Calculated properties

ferroelectric orthorhombic (Pca2_1) Hf$_{0.5}$Zr$_{0.5}$O$_2$(111) sandwiched between short-circuited Rh(111) electrodes, 6 cation planes thick, ordered alloy, fcc Rh strained to fit the film, abrupt single-domain model, polarization counted from cubic fluorite, with 1/2 O added and 1/2 H added for each outermost cation at its top interface, polarized toward the top interface | r²SCAN+rVV10 (remark: not checked against measurements; includes any change in the interface's reconstruction) | energy change from the stoichiometric interface relative to O$_2$ and H$_2$ at 0 K, uncorrected: -2.94 eV per OH added